First-principles data

Formula; Symmetry; Theory; Hole mass (harmonic mean over directions) [m_e]; Shear modulus (Hill average) [GPa]; Young's modulus (Hill average) [GPa]; Elastic constant C11 [GPa]; Elastic constant C12 [GPa]
ordered SrTe₀.₂₅Se₀.₇₅; R-3m, No. 166; PBEsol; 0.475; 27.12; 67.14; 76.48; 21.73